| compound | symmetry | system | method | distance from the W atom to its nearest neighbour, S (charge +4) [Å] | distance from the W atom to its nearest neighbour, S (charge +2) [Å] | distance from the W atom to its nearest neighbour, S (charge +1) [Å] |
|---|---|---|---|---|---|---|
| zinc blende CdS | No. 216 | W<sub>i</sub> | HSE06 | 2.31 | 2.30 | 2.35 |